* FeGeSbO6 [P-31c]: HSE06 calculated least direct gap 3.52 eV, calculated band gap with spin-orbit coupling 3.51 eV
* CaPd6Sn6 [Immm]: r²SCAN interband ε2 (3 eV) 12, interband ε2 (5 eV) 8.0